The step along [001] on the (110) surface of NiAl (space group Pm-3m) (unreconstructed, one layer high, from the vicinal (320) surface with terraces 10.1 Å wide, lowest-energy edge termination in PBEsol at midway chemical potentials, whose least coordinated atom is Al with 8 neighbours, with 0.5 more Al atoms per period than the crystal and its terraces would have, for the Al atom with 10 neighbours within 2.98 Å) was studied in GGA-PBEsol, where its outward displacement from the bulk site (normal to the vicinal surface) equals 0.05 Å and its mean change in its bond lengths from the bulk equals 0.6 %.

Within DD-r2SCAN, a boron–nitrogen divacancy in cubic boron nitride (lowest-energy configuration for each charge state) (remark: not checked against measurements) is found to have a lowest principal value of the elastic dipole (positive if it expands the crystal) (charge -2, Fermi level at the valence band top) of -0.8 eV, a middle principal value of the elastic dipole (positive if it expands the crystal) (charge -2, Fermi level at the valence band top) of -0.8 eV and a highest principal value of the elastic dipole (positive if it expands the crystal) (charge -2, Fermi level at the valence band top) of 0.4 eV.

Within ωB97M-V/SMD//B3LYP-D4, HF2⁻-induced Si–Si bond breaking in water at a SiH2-Si edge position of the H-passivated Si10 cage mimicking Si(100) (associative pathway, 3 additional explicit waters, etchant concentration 1 mol/L) (remark: this method missed its lab check; the change with temperature is unreliable; rough, as its top isn't a saddle; B3LYP-D4 and ωB97M-V disagree, so the saddle may be misplaced) is found to have a Gibbs energy barrier at 80 °C (largest rise from the reactants or any minimum reached first) of 101.8 kJ/mol and a log10 of the Eyring rate per bond in s⁻¹ (80 °C, 1 mol/L of etchant) of -2.2.

oxygen interstitial close to the amorphous HfO2/amorphous In3GaZn2O8 interface (1.8 Å into the amorphous In3GaZn2O8 from interface 1, bonded to 1 Hf + 1 In + 1 O at charge +2, bonded to 2 Hf + 1 Zn at charge -2, Fermi level at the VBM of amorphous In3GaZn2O8, against O2 molecules) was studied in HISS (remark: one site in one model; its depth differs with its charge; not checked against measurements), where its formation energy (charge +2) equals 0.21 eV, its formation energy (charge +1) equals 0.07 eV, its formation energy (charge -1) equals 3.20 eV and its formation energy (charge -2) equals 4.96 eV.

Within r2SCAN + transition-state theory with a kT/h prefactor, an O vacancy near the interface of amorphous HfO2 on amorphous SiO2 (5.5 Å into the amorphous HfO2 from interface 1, total charge +2, reaction: H in the O vacancy + H on a nearby anion → the vacancy + H2) (remark: one path at one site in one model; the products have a lower arrangement; not checked against measurements) is found to have a log10 of the zero-point-corrected reverse rate per second (at 125 °C) of 9.4 and a log10 of the zero-point-corrected reverse rate per second (at 400 °C) of 11.1.

the gas-phase dissociation GeMe3(dmae) → GeMe2(dmae) + CH3 (dmae: 2-dimethylaminoethoxo) was studied in r2SCAN-D4//ωB97X-D3(BJ) (remark: not checked against measurements), where its bond dissociation energy at 0 K equals 3.00 eV.

the gas-phase reaction Ti(OSiMe3)4 → Ti(OSiMe3)3 + OSiMe3 was studied in r2SCAN-D4//PBE0-D3(BJ) (remark: not checked against measurements), where its bond dissociation enthalpy at 298 K equals 492.0 kJ/mol.

gaseous Mg(OMe)2⁺ (doublet, cation of: dimethoxomagnesium) was studied in ωB97X-D3(BJ), where its zero-point energy equals 2.162 eV.